1. Mn3 Os3 P1 Si2 in P$\bar{6}$2m: r2SCAN ρ$_{calc}$ 11.22 g/cm^3, E$_{hull}$ (compound itself excluded from the hull) 34 meV/atom, cohesive energy 5.58 eV per atom, electronic DOS g(E$_{F}$) 0.31 per eV per atom
2. Cs$_{2}$NaScF$_{6}$ (cesium sodium scandium fluoride) in P4/mmm: r2SCAN ρ$_{calc}$ 4.28 g/cm^3
3. RbAg$_{2}$NbS$_{4}$ (rubidium silver niobium sulfide) in P1: r²SCAN+rVV10 ρ$_{calc}$ 3.96 g/cm^3, cohesive energy 4.11 eV per atom
4. Ca$_{2}$Pt$_{9}$B$_{5}$ (calcium platinum boride) in Cm: r2SCAN ρ$_{calc}$ 12.85 g/cm^3, cohesive energy 5.96 eV per atom, electronic DOS g(E$_{F}$) 0.25 per eV per atom